| Compound | Space group | System | measured | Method | Remark | Result |
|---|---|---|---|---|---|---|
| Ca5Pt2 | R-3m | - | - | r²SCAN | - | E_form -0.56 eV atom⁻¹ |
| Ba3Ta2O8 (10-11) | R-3m | - | - | r²SCAN | about 1.9 eV more on a face of like energy | semilocal IP 5.05 eV; semi-local DFT electron affinity (EA) -0.17 eV |
| Li3Ti3Mo4Si4N16 (001) | P2/m | - | - | r²SCAN | - | work function 5.34 eV |
| scandium orthoborate | C2/c | ion: Cu, by: interstitial, directions: 1 | - | a search for hops corrected in HSE06 (with a learned potential, which alone relaxed some or all structures) | - | HSE06 migration barrier of interstitial Cu along the lowest-energy path 1.61 eV |
| OsAs2Se | Pnnm | - | - | r²SCAN | - | formation energy E_f of the most favorable swap defect between two different elements 4.27 eV |
| GdCd7Zn8AsTe7Se8 (01-18) | R3m | - | - | r²SCAN | - | surface energy 0.38 J/m^2 |
| calcia | Fm-3m | - | CaO (cubic, Fm-3m): density 3.4 g/cm³ (293 K), cohesive energy 5.5 eV per atom (atomization enthalpy at 298 K, thermochemical cycle) | r²SCAN | - | density 3.24 g/cm^3; E_hull (compound itself excluded from the hull) 96 meV atom⁻¹; atomization energy per atom 5.58 eV atom⁻¹ |
| CaAu8Al4 | I4/mmm | - | - | r²SCAN | - | density 12.44 g/cm^3; E_hull (compound itself excluded from the hull) 15 meV atom⁻¹; atomization energy per atom 3.85 eV atom⁻¹; DOS at the Fermi level 0.29 per eV per atom |
| Hg4Hf5N4 | R-3m | - | - | r²SCAN | - | shear modulus G 34 GPa; Young's modulus (Y) 93 GPa |
| Li3AuO | Pm-3m | - | - | r2SCAN+rVV10 | - | E_form -1.25 eV atom⁻¹ |
| stannous oxide | Pca21 | - | SnO (P4/nmm): cohesive energy 837.1 kJ/mol (atomisation enthalpy at 298 K); SnO (tP4, P4/nmm): density 6.45 g/cm³ | r²SCAN | - | density 5.50 g/cm^3; atomization energy per atom 4.41 eV atom⁻¹ |
| La2Au3Al | Pmm2 | - | - | r²SCAN | - | volume 24.2 Å³ per atom |
| LiBa24Sb6I29 | C2/m | - | - | HSEsol | - | theoretical E_gap 0.89 eV |
| AgTaS3 | Cmcm | neutral Ag vacancy defect, Ag-rich | - | r2SCAN+rVV10 | - | E_f 0.65 eV |
| BaWS4 (211) | Pnma | - | - | r2SCAN+rVV10 | - | surface energy 0.31 J/m^2 |
| Li5Ag3Sn4O12 | C2/m | Pd dopant on an Ag site | - | the study of a defect (r2SCAN+rVV10, along one configuration coordinate) | - | room-temperature linewidth of the acceptor emission band 0.40 eV; defect Huang-Rhys factor S 4.6 |